Computed values

amorphous InGaO_x (In/Ga = 1/1), Ga atom (with a share of the trapped electrons; neighbours O at 1.87, 1.97 and 2.04 Å; nearest metal Ga at 2.54 Å; 3.99 Å from the defect) at an O vacancy holding one H (charge -1; as H on metal; the missing O was bonded to 2 In and 2 Ga; nearest metals Ga at 1.9 Å, In at 2.1 Å, In at 2.2 Å, Ga at 2.3 Å and Ga at 3.6 Å)
functional: r²SCAN
remark: not checked against measurements; a learned potential made the glass; metals trap two of the electrons, and in HSE06 such forms are almost never as stable as charge +1; without the cell's charged background, about 0.2 eV higher per unit of positive charge; with the core hole its sign may differ
initial-state Ga 1s core-level binding energy shift relative to the Ga average in the defect-free film: -0.01 eV
Ga 1s BE shift (initial state only, same atom, defective minus pristine): -0.37 eV

amorphous GaZnO_x (Ga/Zn = 2/1), Ga atom (bonded to 5 O; 3.19 Å from the defect) at interstitial H (charge -1; as H on metal; nearest metals Zn at 1.6 Å, Ga at 1.8 Å, Ga at 2.9 Å, Zn at 3.1 Å and Zn at 3.2 Å)
functional: r²SCAN
remark: not checked against measurements; a learned potential made the glass; usually not the lowest form at this charge; without the cell's charged background, about 0.2 eV higher per unit of positive charge; with the core hole its sign may differ
initial-state Ga 1s core-level binding energy shift relative to the Ga average in the defect-free film: -0.33 eV
Ga 1s BE shift (initial state only, same atom, defective minus pristine): -0.14 eV

amorphous InGaO_x (In/Ga = 1/2), Ga atom (with a share of the trapped electrons; neighbours O at 1.86, 2.02 and 2.02 Å; nearest metal In at 2.64 Å; 4.79 Å from the defect) at interstitial H (charge -1; as a hydroxyl; nearest metals Ga at 2.4 Å, Ga at 2.5 Å, Ga at 2.8 Å, In at 2.9 Å and In at 3.2 Å)
functional: r²SCAN
remark: not checked against measurements; a learned potential made the glass; metals trap two of the electrons, and in HSE06 such forms are almost never as stable as charge +1; includes a lasting rearrangement of the glass; without the cell's charged background, about 0.2 eV higher per unit of positive charge; with the core hole its sign may differ
initial-state Ga 1s core-level binding energy shift relative to the Ga average in the defect-free film: 0.38 eV
Ga 1s BE shift (initial state only, same atom, defective minus pristine): 0.06 eV

amorphous Ga-Zn oxide (Ga:Zn = 5:1), Ga atom (bonded to 4 O; to 5 O without the defect; 3.95 Å from the defect) at an O vacancy (charge 0; the missing O was bonded to 3 Ga and 1 Zn; nearest metals Ga at 1.4 Å, Ga at 1.8 Å, Zn at 2.6 Å, Ga at 2.8 Å and Ga at 3.5 Å)
functional: r²SCAN
remark: not checked against measurements; a learned potential made the glass; includes a lasting rearrangement of the glass; with the core hole its sign may differ
initial-state Ga 1s core-level binding energy shift relative to the Ga average in the defect-free film: 0.30 eV
Ga 1s BE shift (initial state only, same atom, defective minus pristine): 0.58 eV

amorphous InGaO_x (In/Ga = 1/5), Ga atom (with a share of the trapped electrons; neighbours O at 1.89, 1.89 and 1.93 Å; H at 2.02 Å; nearest metal In at 2.70 Å; 1.59 Å from the defect) at an O vacancy holding one H (charge -1; as H on metal; the missing O was bonded to 1 In and 2 Ga; nearest metals Ga at 1.6 Å, Ga at 2.0 Å, In at 2.2 Å, Ga at 3.3 Å and Ga at 3.3 Å)
functional: r²SCAN
remark: not checked against measurements; a learned potential made the glass; metals trap two of the electrons, and in HSE06 such forms are almost never as stable as charge +1; without the cell's charged background, about 0.2 eV higher per unit of positive charge; with the core hole its sign may differ
initial-state Ga 1s core-level binding energy shift relative to the Ga average in the defect-free film: 0.33 eV
Ga 1s BE shift (initial state only, same atom, defective minus pristine): 0.22 eV

underdense amorphous InGaZnO4 of density 4.75 g/cm³, Ga atom (bonded to 4 O; 3.93 Å from the defect) at an O vacancy (charge 0; the missing O was bonded to 2 In and 1 Ga; nearest metals Ga at 1.4 Å, In at 2.0 Å, In at 2.0 Å, Ga at 3.1 Å and Zn at 3.1 Å)
functional: r²SCAN
remark: not checked against measurements; a learned potential made the glass; with the core hole its sign may differ
initial-state Ga 1s core-level binding energy shift relative to the Ga average in the defect-free film: -0.12 eV
Ga 1s BE shift (initial state only, same atom, defective minus pristine): -0.26 eV

a-In–Ga–Zn–O with cation ratio In:Ga:Zn = 2:1:1, Ga atom (bonded to 5 O; to 4 O without the defect; 3.22 Å from the defect) at an O vacancy (charge +2; the missing O was bonded to 1 In, 2 Ga and 1 Zn; nearest metals In at 1.9 Å, Ga at 2.2 Å, Zn at 2.2 Å, Ga at 2.3 Å and Zn at 2.9 Å)
functional: r²SCAN
remark: not checked against measurements; a learned potential made the glass; without the cell's charged background, about 0.2 eV higher per unit of positive charge; with the core hole its sign may differ
initial-state Ga 1s core-level binding energy shift relative to the Ga average in the defect-free film: 0.32 eV
Ga 1s BE shift (initial state only, same atom, defective minus pristine): 0.09 eV

amorphous Ga2O3, Ga atom (bonded to 5 O; 2.62 Å from the defect) at interstitial H (charge +1; as a hydroxyl; nearest metals Ga at 2.5 Å, Ga at 2.5 Å, Ga at 2.6 Å, Ga at 2.8 Å and Ga at 2.8 Å)
functional: r²SCAN
remark: not checked against measurements; a learned potential made the glass; without the cell's charged background, about 0.2 eV higher per unit of positive charge; with the core hole its sign may differ
initial-state Ga 1s core-level binding energy shift relative to the Ga average in the defect-free film: 0.24 eV
Ga 1s BE shift (initial state only, same atom, defective minus pristine): 0.22 eV

a-In–Ga–Zn–O with cation ratio In:Ga:Zn = 1:4:1, Ga atom (neighbours O at 1.84, 1.84, 1.85 and 1.86 Å; nearest metal Zn at 3.02 Å; 2.39 Å from the defect) at interstitial H (charge +1; as a hydroxyl; nearest metals Ga at 2.4 Å, Zn at 2.5 Å, Ga at 3.1 Å, Ga at 3.2 Å and Ga at 3.3 Å)
functional: r²SCAN
remark: not checked against measurements; a learned potential made the glass; includes a lasting rearrangement of the glass; without the cell's charged background, about 0.2 eV higher per unit of positive charge; with the core hole its sign may differ
initial-state Ga 1s core-level binding energy shift relative to the Ga average in the defect-free film: 0.41 eV
Ga 1s BE shift (initial state only, same atom, defective minus pristine): 0.46 eV

a-In–Ga–Zn–O with cation ratio In:Ga:Zn = 1:2:1, Ga atom (bonded to 4 O; 2.52 Å from the defect) at interstitial H (charge +1; as a hydroxyl; nearest metals Ga at 2.5 Å, Ga at 2.5 Å, Zn at 2.9 Å, In at 3.0 Å and In at 3.9 Å)
functional: r²SCAN
remark: not checked against measurements; a learned potential made the glass; without the cell's charged background, about 0.2 eV higher per unit of positive charge; with the core hole its sign may differ
initial-state Ga 1s core-level binding energy shift relative to the Ga average in the defect-free film: 0.14 eV
Ga 1s BE shift (initial state only, same atom, defective minus pristine): 0.30 eV

amorphous GaZnO_x (Ga/Zn = 1/1), Ga atom (bonded to 4 O; 3.53 Å from the defect) (the lower in shift of 2 such) at an O vacancy with one H 2.4 Å away (charge -1; as H on metal; the missing O was bonded to 1 Ga and 2 Zn; the metals nearest to the vacant site are Ga at 1.4 Å, Zn at 1.6 Å, Zn at 1.7 Å, Ga at 3.3 Å and Ga at 3.4 Å)
functional: r²SCAN
remark: not checked against measurements; a learned potential made the glass; metals trap two of the electrons; without the cell's charged background, about 0.2 eV higher per unit of positive charge; with the core hole its sign may differ
initial-state Ga 1s core-level binding energy shift relative to the Ga average in the defect-free film: 0.09 eV
Ga 1s BE shift (initial state only, same atom, defective minus pristine): 0.13 eV

amorphous GaZnO_x (Ga/Zn = 1/2), Ga atom (bonded to 5 O; 3.39 Å from the defect) at an O vacancy holding two H (charge 0; as two H on metals; the missing O was bonded to 2 Ga and 1 Zn; nearest metals Zn at 1.7 Å, Ga at 2.3 Å, Ga at 2.3 Å, Zn at 3.4 Å and Ga at 3.4 Å)
functional: r²SCAN
remark: not checked against measurements; a learned potential made the glass; with the core hole its sign may differ
initial-state Ga 1s core-level binding energy shift relative to the Ga average in the defect-free film: 0.19 eV
Ga 1s BE shift (initial state only, same atom, defective minus pristine): 0.27 eV

a-In–Ga–Zn–O with cation ratio In:Ga:Zn = 2:3:1, Ga atom (bonded to 5 O; 3.91 Å from the defect) at interstitial H (charge -1; as H on metal; nearest metals In at 1.8 Å, Ga at 1.9 Å, In at 2.5 Å, Zn at 2.6 Å and In at 3.2 Å)
functional: r²SCAN
remark: not checked against measurements; a learned potential made the glass; usually not the lowest form at this charge; without the cell's charged background, about 0.2 eV higher per unit of positive charge; with the core hole its sign may differ
initial-state Ga 1s core-level binding energy shift relative to the Ga average in the defect-free film: -0.27 eV
Ga 1s BE shift (initial state only, same atom, defective minus pristine): -0.39 eV